Calculations on the reaction HfCp(NMe2)3 → C11H22HfN3* + H* (by C-H scission; HfCp(NMe2)3 = (cyclopentadienyl)tris(dimethylamido)hafnium) at a full inhibitor layer of pyridine (bound by pyridine → C5H4N* + ½ H2; 4.7 per nm²), less one molecule per cell, on pristine W(110) (1.48 nm² cell) with rev-vdW-DF2//r2SCAN+rVV10 (remark: not checked against measurements; the inhibitors move aside, over an unknown barrier) yield an E_TS relative to the separated reactants of 0.49 eV, an activation barrier relative to the adsorbed state of 1.45 eV and a change in transition-state energy due to the inhibitor (inhibited − uninhibited, most favorable site on each) of 3.16 eV.

Calculations on the reaction PhPO3H2 → C6H6O3P* + H* (by O-H scission; PhPO3H2 = phenylphosphonic acid) on a-Al2O3 (7.2 OH/nm²) (1.11 nm² cell) with r2SCAN+rVV10 (remark: this method missed its lab check on barriers; a lower path may exist; one patch of a glass that a learned potential made; other bonds change too; the slab has a lower form) yield an E_TS relative to the separated reactants of -1.71 eV.

Calculations on the reaction P=O + NH3 → P(NH2)-OH of one molecule with one P=O bond in phosphosilicate glass (PSG) with P:Si = 1:8 (Si32P4O74 model) (at one 1.46 Å bond picked as typical, with the attacked P bonded to O at 1.46, O at 1.55, O at 1.57 and O at 1.57 Å, and the double bond's O to 1 P) with PBE0-D3(BJ) on r2SCAN+rVV10 geometries (remark: barely checked against measurements; the glass is a bond-switching model; probably about 0.2 eV too low, to judge by coupled cluster on molecules) yield a barrier height ΔE‡ relative to the infinitely separated molecule and glass of 1.49 eV.

With rev-vdW-DF2 on r2SCAN+rVV10 geometries, we obtain for the reaction Zn-O + H2O → Zn-OH + H-O of one molecule with one Zn-O bond in amorphous Zn2SiO4 (mean over 3 typical bonds) (remark: barely checked against measurements; a learned potential made the glass; probably about 0.2 eV too low, to judge by coupled cluster on molecules; the search is unsure in glasses with a metal; many such bonds gave no path; at some sites the attacked bond doesn't fully break; a higher saddle may lie on the way; at some sites a higher saddle may lie on the way; at some sites it includes a lasting rearrangement of the glass) a barrier height ΔE‡ relative to the infinitely separated molecule and glass of 1.20 eV.

Calculations on the reaction Mo(CO)6 → Mo(CO)5* + CO at a full inhibitor layer of butanoic acid (bound by nPrCOOH + OH* → C4H7O2* + H2O; 3.4 per nm²), less one molecule per cell, on a-SiO2 (4.1 OH/nm²) (1.45 nm² cell) with rev-vdW-DF2//r2SCAN+rVV10 (remark: not checked against measurements; one patch of a glass that a learned potential made; the slab has a lower form) yield an E_TS relative to the separated reactants of 0.68 eV, an activation barrier relative to the adsorbed state of 1.31 eV, a change in transition-state energy due to the inhibitor (inhibited − uninhibited, most favorable site on each) of 0.16 eV, a final-state energy with products adsorbed, relative to reactants at infinite separation of 0.12 eV and a ΔE, separated reactants → separated products of 0.24 eV.

Calculations on the reaction Si-N + NH3 → Si-NH2 + H-N of one molecule with one Si-N bond in hydrogenated amorphous SiCN with 21 atomic percent hydrogen (simulated as Si46N32C26H28) (at one 1.86 Å bond picked as typical, with the attacked Si bonded to 2 N and 2 C, and the leaving N to 3 Si at angles of 117° and 128° to the bond) with r2SCAN on r2SCAN+rVV10 geometries (remark: barely checked against measurements; the glass is a bond-switching model; this glass's gap and easiest reactions may be those of defects; probably about 0.2 eV too low, to judge by coupled cluster on molecules; a higher saddle may lie on the way; counted from a lower form of the glass) yield a barrier height ΔE‡ relative to the infinitely separated molecule and glass of 2.84 eV.

Calculations on the reaction Hf(NEtMe)4 → Hf(NEtMe)3* + NEtMe* (Hf(NEtMe)4 = tetrakis(ethylmethylamido)hafnium) at a full inhibitor layer of 3-hexyne (bound by hexyne → C6H9* + ½ H2; 3.2 per nm²), less one molecule per cell, on pristine Ru(0001) (1.57 nm² cell) with optB88-vdW//r2SCAN+rVV10 (remark: not checked against measurements; a structure isn't fully relaxed; from a constrained structure, not a true saddle) yield an E_TS relative to the separated reactants of 1.67 eV, an activation barrier relative to the adsorbed state of 2.60 eV and a change in transition-state energy due to the inhibitor (inhibited − uninhibited, most favorable site on each) of 3.99 eV.

With rev-vdW-DF2//r2SCAN+rVV10, we obtain for the reaction [C7H5O2]* + Ru(EtCp)2 → EtCp* + [C7H5O2]Ru(EtCp) (Ru(EtCp)2 = bis(ethylcyclopentadienyl)ruthenium) at a full inhibitor layer of benzoic acid (bound by PhCOOH + NH2* → C7H5O2* + NH3; 4.3 per nm²) on a-Si3N4 with an areal density of 4.3 per nm² for NH2 and 4.3 per nm² for NH (1.16 nm² cell) (remark: not checked against measurements; from a constrained structure, not a true saddle; its edge-sharing tetrahedra may be unusually reactive; one patch of a glass that a learned potential made; the slab has a lower form) an E_TS relative to the separated reactants of 10.23 eV and an activation barrier relative to the adsorbed state of 10.87 eV.

With rev-vdW-DF2//r2SCAN+rVV10, we obtain for the reaction HfCl4 → HfCl3* + Cl* at a full inhibitor layer of trichloro(propyl)silane (bound by Si(nPr)Cl3 → SiC3H7Cl2* + Cl*; 2.0 per nm²), less one molecule per cell, on pristine Cu(111) (1.48 nm² cell) (remark: not checked against measurements) an E_TS relative to the separated reactants of -0.70 eV, an activation barrier relative to the adsorbed state of 0.39 eV, a change in transition-state energy due to the inhibitor (inhibited − uninhibited, most favorable site on each) of -0.06 eV and a final-state energy with products adsorbed, relative to reactants at infinite separation of -0.90 eV.

Calculations on the reaction RuO4 → RuO3* + O* at a full inhibitor layer of 1,3-dimethylimidazol-2-ylidene (bound by IMe → C5H7N2* + ½ H2; 3.4 per nm²) on clean TiN(100) (1.78 nm² cell) with optB88-vdW//r2SCAN+rVV10 (remark: not checked against measurements; from a constrained structure, not a true saddle; its electronic state is in doubt; other bonds change too) yield an E_TS relative to the separated reactants of -4.97 eV and a change in transition-state energy due to the inhibitor (inhibited − uninhibited, most favorable site on each) of 1.10 eV.

With rev-vdW-DF2//r2SCAN+rVV10, we obtain for the reaction MoO2(acac)2 → MoO(acac)2* + O* (MoO2(acac)2 = bis(acetylacetonato)dioxomolybdenum) at a full inhibitor layer of aniline (bound by aniline → C6H6N* + ½ H2; 2.6 per nm²) on pristine Mo(110) (1.54 nm² cell) (remark: not checked against measurements; from a constrained structure, not a true saddle) an E_TS relative to the separated reactants of 0.07 eV, an activation barrier relative to the adsorbed state of 1.10 eV and a change in transition-state energy due to the inhibitor (inhibited − uninhibited, most favorable site on each) of 5.77 eV.

Calculations on the reaction Si-H* + Ru(EtCp)2 → Si-Ru(EtCp)* + EtCpH (Ru(EtCp)2 = bis(ethylcyclopentadienyl)ruthenium) at a full inhibitor layer of butylphosphonic acid (bound by BuPO3H2 + H* → PC4H10O3* + H2; 5.1 per nm²), less one molecule per cell, on Si(100)-(2×1) with two H per dimer, one on each dimer atom (1.18 nm² cell) with HSE06-D3(BJ)//r2SCAN+rVV10 (remark: not checked against measurements; a structure isn't fully relaxed; a surface atom is drawn up, over an unknown barrier; from a constrained structure, not a true saddle; its electronic state is in doubt; other bonds change too) yield an E_TS relative to the separated reactants of 6.47 eV and an activation barrier relative to the adsorbed state of 7.22 eV.

Calculations on the reaction [C5H13O2Si]* + Ru(tmm)(CO)3 → [C5H13O2Si]Ru(tmm)(CO)2* + CO (Ru(tmm)(CO)3 = tricarbonyl(trimethylenemethane)ruthenium) at a full inhibitor layer of trimethoxy(propyl)silane (bound by Si(nPr)(OMe)3 + H* → SiC5H13O2* + CH4O; 2.0 per nm²), less one molecule per cell, on a-TiO2 (4.1 OH/nm²) (1.46 nm² cell) with optB88-vdW//r2SCAN+rVV10 (remark: not checked against measurements; one patch of a glass that a learned potential made) yield an E_TS relative to the separated reactants of 1.09 eV, an activation barrier relative to the adsorbed state of 2.12 eV, a final-state energy with products adsorbed, relative to reactants at infinite separation of 0.63 eV and a ΔE, separated reactants → separated products of 0.83 eV.

Calculations on the reaction [C6H13S]* + HfCp(NMe2)3 → NMe2* + [C6H13S]Hf(C5H5)(NMe2)2 (HfCp(NMe2)3 = (cyclopentadienyl)tris(dimethylamido)hafnium) at a full inhibitor layer of hexanethiol (bound by HexSH + OH* → C6H13S* + H2O; 4.2 per nm²) on amorphous HfO2 with 6.7 OH per nm² (1.19 nm² cell) with optB88-vdW//r2SCAN+rVV10 (remark: not checked against measurements; a higher saddle may lie on the way; from a constrained structure, not a true saddle; one patch of a glass that a learned potential made) yield an E_TS relative to the separated reactants of 1.86 eV and an activation barrier relative to the adsorbed state of 2.83 eV.

Calculations on the reaction Si-O + HF → Si-F + H-O of one molecule with one Si-O bond in Si44O66 model of amorphous SiOₓ with x = 1.5 (at one 1.65 Å bond picked for a low product, with the attacked Si bonded to 2 O and 2 Si, and the leaving O to 2 Si at an angle of 153° to the bond) with PBE0-D3(BJ) on r2SCAN+rVV10 geometries (remark: barely checked against measurements; the glass is a bond-switching model; probably about 0.2 eV too low, to judge by coupled cluster on molecules) yield a barrier height ΔE‡ relative to the infinitely separated molecule and glass of 0.65 eV and an activation energy E_a from the lowest-energy pre-reaction state at the bond of 0.98 eV.

Calculations on the reaction C=C + HF → C(F)-CH of one molecule with one C=C bond in hydrogenated amorphous carbon (a-C:H) with 36% H (modelled as C96H54) (at one 1.35 Å bond picked for a low transition state, with the attacked C bonded to 3 C, and the double bond's other C to 3 C at angles of 109° and 115° to the bond) with r2SCAN+rVV10 (remark: barely checked against measurements; the glass is a bond-switching model; probably about 0.2 eV too low, to judge by coupled cluster on molecules) yield a barrier height ΔE‡ relative to the infinitely separated molecule and glass of 0.60 eV and an activation energy E_a from the lowest-energy pre-reaction state at the bond of 1.04 eV.

With rev-vdW-DF2 on r2SCAN+rVV10 geometries, we obtain for the reaction Si-CH3 + HF → Si-F + CH4 of one molecule with one Si-CH3 bond in hydrogenated a-SiC containing 42 atom % H (Si40C44H60 supercell) (at one 1.88 Å bond picked as typical, with the attacked Si bonded to 1 H and 3 C, and the leaving C to 3 H and 1 Si at angles of 109°, 111° and 115° to the bond) (remark: barely checked against measurements; the glass is a bond-switching model; probably about 0.2 eV too low, to judge by coupled cluster on molecules) a barrier height ΔE‡ relative to the infinitely separated molecule and glass of 1.46 eV and an activation energy E_a from the lowest-energy pre-reaction state at the bond of 1.18 eV.

With rev-vdW-DF2//r2SCAN+rVV10, we obtain for the reaction [C4H9S]* + MoO2Cl2 → Cl* + [C4H9S]MoO2Cl at a full inhibitor layer of butanethiol (bound by BuSH → C4H9S* + H*; 5.1 per nm²) on bare TiSi2(001) in the C54 phase (1.57 nm² cell) (remark: not checked against measurements; from a constrained structure, not a true saddle; the slab has a lower form; the true top may be higher) an E_TS relative to the separated reactants of 0.50 eV and an activation barrier relative to the adsorbed state of 1.08 eV.

With r2SCAN+rVV10, we obtain for the reaction O-H* + HfCl4 → O-HfCl3* + HCl at a full inhibitor layer of (dimethylamino)trimethylsilane (bound by SiMe3(NMe2) + H* → SiC3H9* + C2H7N; 2.7 per nm²) on model native oxide of W: a-WO3, 4.1 OH nm⁻² (1.46 nm² cell) (remark: not checked against measurements; from a constrained structure, not a true saddle; one patch of a glass that a learned potential made; the true top may be higher) an E_TS relative to the separated reactants of 1.25 eV, an activation barrier relative to the adsorbed state of 1.66 eV and a change in transition-state energy due to the inhibitor (inhibited − uninhibited, most favorable site on each) of 2.07 eV.